1. orthorhombic MgCdZn₂O₄ in Amm2, +0.75% uniaxial deformation along [010]: r2SCAN+D3(BJ) m_h* (harmonic average over directions) 0.676 m0, strain energy 0.214 meV atom⁻¹, longitudinal stress in uniaxial tension (+) or compression (−) 0.751 GPa
2. orthorhombic Mg₁₄WGa in Amm2: PW91 near-Fermi-level density of states (DOS, window half-width ≈ 0.4 eV) 0.534 states/eV per atom